Simulation summary

With ωB97M-V/C-PCM//B3LYP-D4, we obtain for the breaking of the Ge-O bond of Ge(OH)$_{3}$-OH with H$_{3}$PO$_{4}$ as the aqueous etchant (with 3 extra explicit water molecules and 1 M etchant, via an associative route other than the lowest route identified) (remark: this method missed its lab check) a Gibbs energy barrier at 25 °C (largest rise from the reactants or any minimum reached first) of 44.0 kJ/mol.
With RPBE//r²SCAN+rVV10, we obtain for a full inhibitor layer of acetylacetone (enol) (bound by Hacac → C5H7O2* + ½ H2) on Mo (110), bare (grafting density 3.3 molecules/nm², 1.54 nm² simulation cell) (remark: r2SCAN+rVV10 missed its lab check on layers' densities and losses; this form may be reached only by further steps) a mean reaction energy per molecule of -0.38 eV and a reaction energy of putting back the most weakly held molecule of 1.00 eV.
With LDA + Landauer transport, we obtain for the Σ13 (320) twin boundary in B20 CoSi (remark: the same calculation in r2SCAN missed its lab check on pure metals' clean boundaries; sensitive to the cell, as the crystal has few channels; its magnetic state is unsure) a specific resistance of one spin channel alone (spin up) of 90.7 fΩ m² and a specific resistance of one spin channel alone (spin down) of 90.7 fΩ m².
Calculations on Ru grown on Ru(10-15) by thermal ALD from alternating Ru(C$_{6}$H$_{6}$)(chd) and H$_{2}$O pulses (doses: 10 Pa for 2 s then 100 Pa for 10 s, with 5 s purges, chd: 1,3-cyclohexadiene) with a mean-field microkinetic model on rev-vdW-DF2 (worse than guessing on published processes) (remark: this model missed its lab check; every site acts as a step edge in the model; the precursor already loosens a ligand as it lands; the model has no sink for the precursor's carbon, so any that stays limits growth; the precursor may go on decomposing, so the real window may end far lower; the film may be impure) yield a lowest temperature of the ALD window (scanned from 50 to 400 °C) of 275 °C.
With optB88-vdW//r²SCAN+rVV10, we obtain for the reaction O-H* + Hf(NMe2)4 → O-Hf(NMe2)3* + HNMe2 (Hf(NMe2)4 = tetrakis(dimethylamido)hafnium) at a full inhibitor layer of (3-aminopropyl)triethoxysilane (bound by APTES + H* → SiC7H18NO2* + C2H6O; 1.4 per nm²), less one molecule per cell, on amorphous SiO2 with 4.1 OH per nm² (1.45 nm² cell) (remark: not checked against measurements; from a constrained structure, not a true saddle; one patch of a glass that a learned potential made; the slab has a lower form) a transition-state energy (relative to the separated reactants) of -1.42 eV.
Calculations on SiHI* dissociation to SiH* and I* on Mo/Si-terminated t-MoSi$_{2}$(110) with rev-vdW-DF2 (remark: the saddle is mainly another motion than the bond's breaking) yield a Si-I distance in the transition state (breaking bond) of 2.74 Å, a magnitude of the transition state's imaginary frequency (rigid slab) of 61 cm-1, a net Bader charge on the adsorbate in the transition state of -0.29 e and a zero-point correction to the forward barrier of 0.00 eV.
With DD-PBE0, we obtain for N_O in a-InGaZnO$_{4}$ (cooling rate 3 K/ps) (where the host O had one 1.99 Å bond to Zn and two bonds to In of 2.03 and 2.05 Å) (remark: a learned potential made the glass; not checked against measurements, and a related check on crystals missed; a single hole may be bound too weakly; one site in one model) a transition level below conduction band (+1/0) of 1.55 eV, a transition level below conduction band (0/-1) of 1.20 eV, a transition level above valence band (+1/0) of 2.12 eV and a transition level above valence band (0/-1) of 2.48 eV.
Calculations on Ga on Si's site next to a vacancy of Si in zinc-blende SiGe in F-43m (an ordered alloy, net spin 1 μB at charge -2 and 0 μB at charge -3) with HISS (remark: the same atoms are lower as another defect; the pair isn't bound at some charges; such barriers missed their lab check, and real ones can be far lower) yield a classical capture barrier from the configuration-coordinate curves (electron capture at charge -2) of 0.01 eV, a Marcus capture barrier (electron capture at charge -2) of 0.01 eV and a Marcus capture barrier (hole capture at charge -3) of 1.99 eV.
With r²SCAN+rVV10, we obtain for the RhAl(110)/w-GaN(0001)/RhAl(110) heterostructure under short-circuit boundary conditions (single-domain film of 8 cation layers, abrupt interfaces, CsCl-type RhAl coherently strained to the film) (remark: not checked against measurements) a mean out-of-plane polar cation-anion offset in the bulk of 0.64 Å.
With ωB97M-V//r²SCAN+rVV10, we obtain for the reaction N-W(NtBu)2(NMe2)* + NH3 → N-W(NtBu)2(NH2)* + HNMe2 (co-reactant's ligand exchange; following N-H* + W(NtBu)2(NMe2)2 → N-W(NtBu)2(NMe2)* + HNMe2; the grafted W is bonded to one NH of the surface) on (0001) surface of β-Si$_{3}$N$_{4}$ covered by 6.0 NH$_{2}$ and 6.0 NH per nm² (1.50 nm² surface cell) (remark: r2SCAN+rVV10 missed its lab check on barriers) an activation barrier (from the adsorbed state) of 1.13 eV, a transition-state energy (relative to the separated reactants) of 0.86 eV, a reverse barrier (from the adsorbed products) of 0.98 eV and an overall barrier (largest rise from any state to a later one, desorption included) of 1.13 eV.
With rev-vdW-DF2, we obtain for the reaction Ti(N(CH3)2)(NH2)(Cp)* → Ti(NH2)(Cp)* + N(CH3)2* on N/Ti-terminated TiN(100) a Ti-N distance in the transition state (breaking bond) of 3.10 Å, a magnitude of the transition state's imaginary frequency (rigid slab) of 167 cm-1, a net Bader charge on the adsorbate in the transition state of -0.38 e and a zero-point correction to the forward barrier of -0.06 eV.
With PBEsol ΔSCF on r²SCAN+rVV10 geometries, we obtain for an N atom (in C6H18N3Si; bonded to 2 C and Si) of reacted SiH(NMe2)3 (split into C6H18N3Si (on Co and Si) and H (on Co)) on adsorbate-free (111) surface of CoSi$_{2}$ with Si/Co/Si as its top three atomic layers (coverage 0.91 × 10¹⁴ cm⁻²) (remark: not checked against measurements; other products may be lower; the hole is probably overscreened in this small cell) a core-level N 1s binding-energy shift (relative to N bonded to 2 C and Si in gaseous SiH(NMe2)3, after adding the adsorbate-free surface's work function) of 0.42 eV.
With a mean-field microkinetic model on RPBE//rev-vdW-DF2 (worse than guessing on published processes), we obtain for Ir deposition on an Ir(111) substrate by thermal ALD with sequential exposures to Ir(C5H7O2)(CO)$_{2}$ and NH$_{3}$ (doses: 10 Pa for 2 s then 100 Pa for 10 s, with 5 s purges, acac: acetylacetonate) (remark: this model missed its lab check; the model has no sink for the precursor's carbon, so any that stays limits growth) a lowest temperature of the ALD window (scanned from 50 to 400 °C) of 400 °C.
Calculations on the reaction O(surface) + Cl2(g) → 2 Cl(surface) + 1/2 O2(g) on initially bare bixbyite Y$_{2}$O$_{3}$(111) surface after replacement of 3.1 O/nm² with Cl (2 Cl per O replaced) (1.94 nm² surface cell) with r²SCAN+rVV10 (remark: not checked against measurements; a rebuilt layer, which a real surface needn't reach) yield a mean reaction energy (from zero up to this coverage) of -2.70 eV.
Calculations on an O monovacancy adjacent to La incorporated on the Hf sublattice in monoclinic HfO$_{2}$ (charge -2, spin 1/2, on the O site with 3 Hf at a mean 2.08 Å, about C1 symmetry, nucleus: Hf with 7 O at 2.05 to 2.24 Å, 3.53 Å from the atom with the most spin) with HSE06 yield a net spin on the atom (in its Voronoi cell) of 0.007 electrons and a net d spin on the atom (in its PAW sphere) of 0.006 electrons.
With harmonic transition-state theory on RPBE//rev-vdW-DF2, we obtain for dissociation of adsorbed CH$_{3}$CCH$_{2}$ into CH$_{3}$CCH* and H* on Si-terminated C54 TiSi$_{2}$(111) a log10 of the forward rate constant in s⁻¹ (200 °C) of 7.4, a log10 of the forward rate constant in s⁻¹ (300 °C) of 8.4, a log10 of the forward rate constant in s⁻¹ (400 °C) of 9.1 and a log10 of the backward rate constant in s⁻¹ (300 °C, per site at unit coverages) of 7.1.